Calculated properties

Crystal  Case  Theory  Remark  ΔE$_{elec}$ of reaction [eV]  Thermodynamic driving force as ΔG of reaction at 200 °C, each gas at 1 bar [eV]  Thermodynamic driving force as ΔG of reaction at 300 °C, each gas at 1 bar [eV]  Thermodynamic driving force as ΔG of reaction at 400 °C, each gas at 1 bar [eV]
reaction Ir(C2H4)2(acac)(g) + 35/4 O2(g) → Ir(s) + 7 CO2(g) + 2 CO(g) + 4 H2(g) + 7/2 H2O(g)  acac: acetylacetonate  r²SCAN+rVV10//rev-vdW-DF2  this method missed its lab check, putting depositions too far uphill  -32.68  -37.47  -38.33  -39.19
reaction NiCp(NO)(g) + 4 SiHCl3(g) + 4 H2(g) → NiSi(s) + CpH(g) + 3 SiCl2(g) + 6 HCl(g) + NH3(g) + H2O(g)  -  optB88-vdW//rev-vdW-DF2  this method missed its lab check, putting depositions too far uphill  5.04  2.79  2.26  1.74
reaction Ru(cymene)(tmm)(g) + 19 O2(g) → Ru(s) + 14 CO2(g) + 10 H2O(g)  cymene: p-cymene, tmm: trimethylenemethane  rev-vdW-DF2  this method missed its lab check, putting depositions too far uphill  -78.77  -80.71  -81.21  -81.71
the reaction MoF6(g) + 7/2 SiH3N(CH3)2(g) → MoSi2(s) + 3/2 SiF4(g) + 7/2 CH3NCH2(g) + 7 H2(g)  -  rev-vdW-DF2  this method missed its lab check, putting depositions too far uphill  -2.90  -7.93  -8.81  -9.70
reaction Mo(C6H6)2(g) + 3 NH3(g) → Mo(s) + 9/2 C2H4(g) + 3 HCN(g)  -  RPBE//rev-vdW-DF2  this method missed its lab check, putting depositions too far uphill  4.67  1.04  0.37  -0.29
reaction Rh(cod)Cp(g) + 1/4 CH3OH(g) → Rh(s) + cod(g) + CpH(g) + 1/4 CO(g)  cod: 1,5-cyclooctadiene  r²SCAN+rVV10//rev-vdW-DF2  this method missed its lab check, putting depositions too far uphill  0.81  -0.15  -0.34  -0.52
reaction Co(iPr-dad)2(g) + 2 SiH2Cl2(g) → CoSi2(s) + 2 CH3CH(CH3)NCCHNC(CH3)CH3(g) + 2 H2(g) + 4 HCl(g)  iPr-dad: 1,4-diisopropyl-1,4-diazabutadiene  rev-vdW-DF2  this method missed its lab check, putting depositions too far uphill  5.05  0.93  0.19  -0.55
reaction Ti(CH3)Cl3(g) + 9/2 [Al(CH3)2Cl]2(g) → Al3Ti(s) + 6 Al(CH3)Cl2(g) + 13 CH3(g)  -  optB88-vdW//rev-vdW-DF2  this method missed its lab check, putting depositions too far uphill  28.86  17.90  15.92  13.96
reaction Ir(CH2CHCH2)3(g) + Al(C2H5)3(g) → IrAl(s) + 15/2 C2H4(g)  -  r²SCAN+rVV10//rev-vdW-DF2  this method missed its lab check, putting depositions too far uphill  0.88  -3.41  -4.22  -5.02
reaction 2 Ru(C6H6)(chd)(g) + 3 SiH4(g) → Ru2Si3(s) + 2 C6H6(g) + 6 C2H2(g) + 8 H2(g)  chd: 1,3-cyclohexadiene  RPBE//rev-vdW-DF2  this method missed its lab check, putting depositions too far uphill  7.57  -1.05  -2.61  -4.19
TiSi$_2$(s) formation via TiF$_4$(g) + 12 SiH$_2$Cl$_2$(g) → TiSi$_2$(s) + 8 SiHCl$_3$(g) + 2 SiF$_2$(g) + 8 H$_2$(g)  -  optB88-vdW//rev-vdW-DF2  this method missed its lab check, putting depositions too far uphill  1.68  -0.95  -1.41  -1.89
reaction NbCp(CO)4(g) + Si2H6(g) → NbSi2(s) + 5/3 CH3CCH(g) + 4 CO(g) + 13/6 H2(g)  -  rev-vdW-DF2  this method missed its lab check, putting depositions too far uphill  4.00  -0.14  -0.94  -1.73
reaction TaCl5(g) + 2 SiCl4(g) + 13/2 H2(g) → TaSi2(s) + 13 HCl(g)  -  r²SCAN+rVV10//rev-vdW-DF2  this method missed its lab check, putting depositions too far uphill  9.00  6.38  5.82  5.28